DFT results

## Mn3CrTe4 (C2/m)
DFT-PBE results
heat of formation: -0.12 eV/atom

## NbInS2Se2 (Pm)
PBE+D3(BJ) results
heat of formation: -0.63 eV/atom

## Zn2CdCuO4 (Amm2)
WC results
remark: doubtful: it includes the strain energy of another functional's geometry
heat of formation: -1.11 eV/atom

## HfZr2SiO8 (Cmmm)
DFT-PBE results
heat of formation: -3.14 eV/atom

## ordered Zn0.25Cd0.75Se (P-43m)
DFT-PBE results
heat of formation: -0.64 eV/atom

## Ag3SI (R32)
PET-OMAD-S+D3(BJ) (machine-learned potential) results
heat of formation: -0.13 eV/atom

## ZrCo6Ge4Si2 (P-6m2)
TPSS results
remark: doubtful: it includes the strain energy of another functional's geometry
heat of formation: -0.48 eV/atom

## WHfS3Te (P3m1)
PBE+D3(BJ) results
heat of formation: -0.83 eV/atom